DFT results

Crystal, Space group, Case, Functional, Remark, Result
ferroelectric LiO3Ta, -, Re_{Ta} defect, DD-RSH-CAM, this charge state isn't settled, dNN(Re–O) at q = +2 1.77 Å; off-center displacement of Re (charge state +2) 0.03 Å; dNN(Re–O) at q = +1 1.77 Å; off-center displacement of Re (charge state +1) 0.04 Å; dNN(Re–O) at q = 0 1.87 Å; off-center displacement of Re (charge state 0) 0.06 Å
MgZnO2, Pmc21, "Re on Zn's site, an ordered alloy", DD-RSH-CAM, -, dNN(Re–O) at q = +1 1.90 Å; off-center displacement of Re (charge state +1) 0.43 Å; dNN(Re–O) at q = 0 1.83 Å; off-center displacement of Re (charge state 0) 0.44 Å; dNN(Re–O) at q = -1 1.82 Å; off-center displacement of Re (charge state -1) 0.49 Å
tetragonal O3PbTi, -, Re_{Pb} defect, HSE06, this charge state isn't settled, dNN(Re–O) at q = -1 2.02 Å; off-center displacement of Re (charge state -1) 1.44 Å; dNN(Re–O) at q = -2 2.03 Å; off-center displacement of Re (charge state -2) 1.47 Å; dNN(Re–O) at q = -3 2.04 Å; off-center displacement of Re (charge state -3) 1.51 Å